Simulation summary

| compound | symmetry | case | functional | E(ε) − E(0) [meV/atom] | average in-plane stress (tensile positive) [GPa] |
|---|---|---|---|---|---|
| monoclinic Si | C2/m | (001) biaxial strain, ε_∥ = +1.6%, ε_⊥ = 0 | DFT-PBE | 6.106 | 2.787 |